Simulation summary

Within hybrid DFT (HSE06), a (100)-oriented Na5MnO4 surface (Pmn21) (terminated by Na over Na and O, from the bulk band edges) is found to have an E_vac − E_CBM of 0.9 eV.